ordered Cd0.1Hg0.1Zn0.8S0.2Te0.8 (space group Cm) by LDA (remark: doubtful: it includes the strain energy of another functional's geometry) => enthalpy of mixing ΔH_mix from the R3m end members HgZn4STe4 and CdZn4STe4 0.011 meV per atom